Computed values

InNaTe2 (I4/mcm)
functional: QSGW
calculated E_gap: 2.0 eV

scheelite-type BaWO4 (I41/a)
functional: HSE06 hybrid DFT
calculated E_gap: 6.3 eV